[PBE0@PBE] boron nitride, thin film exposing the (101̄0) face, about 9 Å thick: calculated bandgap = 5.95 eV
[HSE06] tetragonal lithium scandate (space group P4₁2₁2), (001) surface plane, 4.9 Å film: calculated bandgap = 4.30 eV
[PBEsol] cubic calcium hydride (space group Fm3̄m), (110) surface plane, 11.4 Å film: calculated bandgap = 0.54 eV
[HSE06@PBE] rhombohedral ordered In₀.₅Ga₀.₅AlO₃ (space group R3): calculated bandgap = 4.49 eV
[LDA] orthorhombic Al₃AsSb₂ (space group Imm2): calculated bandgap = 0.93 eV
[PBE] rocksalt calcium selenide, (001) surface plane, 5.9 Å film: calculated bandgap = 2.47 eV [experimental value: bulk CaSe (NaCl type, Fm-3m): band gap 3.85 eV (single crystal, 2 K, indirect, X conduction band to Gamma valence band)]
[PBEsol+D3] Mg2SnBr6 (space group C2/m): calculated bandgap = 2.57 eV
[PBEsol] monoclinic Pb₃Cd₂Te₅ (space group C2/m), (100) surface plane, 6.4 Å film (remark: doubtful: the gap is so narrow that the bands may be crossed or inverted): calculated bandgap = 0.09 eV
[HSE06@PBE] monoclinic ordered Cd₀.₈Zn₀.₂S (space group Cm): calculated bandgap = 2.21 eV
[AM05] monoclinic Bi₂P₂Te₃ (space group C2/m): calculated bandgap = 0.00 eV
[WC] CaPd₂As₂, thin film exposing the (100) face, about 9 Å thick (on the ordered crystal's own axes): calculated bandgap = 0.00 eV
[GLLB-SC] monoclinic SnPbGe₂Se₄ (space group Pm): calculated bandgap = 1.40 eV